{"compound": "MgO with a hydroxylated (111) face carrying bridging OH at an areal density of 13.1 nm⁻²", "system": "surface Mg atom (bonded to 5 O; 1.1 Å below the adsorbate-free surface's top heavy atom) beside intact adsorbed SiH2Cl2, coverage = 1.09/nm2", "method": "r²SCAN+rVV10", "remark": "at best metastable, as a reacted form is lower; a bond of the surface opens", "shortest bond length Mg-O [Å]": 1.96, "longest bond length Mg-O [Å]": 2.07}